Simulation summary

At the vdW-DF2 level, ZrCl4(ads) on clean Ir(111) (coverage 0.98 per nm², intact) shows a shortest bond length between an Zr atom of the adsorbate and an Ir atom of the surface of 2.60 Å.

According to HSE06 + Boltzmann transport with a constant mean free path, HLiPd (P4/mmm, No. 123) (r2SCAN structure) (remark: the same calculation in r2SCAN missed its lab check) has an apparent carrier concentration from the magnitude of the mean Hall coefficient at 295 K of 5.65 ×10²² cm⁻³ and a 295 K Hall mobility per nm of MFP of 0.718 cm² V⁻¹ s⁻¹.

At the r2SCAN meta-GGA level, Cr solute atom at an Ru lattice site, coherent TB on (10-11), in Ru (P6_3/mmc, No. 194) shows a Bader charge of Cr on the tighter site in the fault plane of 0.83 e, a Cr nearest-neighbor distance, tighter site in the fault plane of 2.471 Å, a Bader charge on Cr in the bulk-like region far from the fault of 0.86 e, a Cr nearest-neighbour distance far from the fault plane of 2.632 Å and a relaxation volume at a bulk-like site far from the fault plane of -0.9 Å3.

At the B2GP-PLYP-D3(BJ)//ωB97X-D3(BJ) level, the gas-phase dissociative electron attachment e⁻ + Mg(OH)(OMe) → Mg(OMe)⁻ + OH (remark: not checked against measurements) shows a thermodynamic threshold energy at 0 K of 3.51 eV.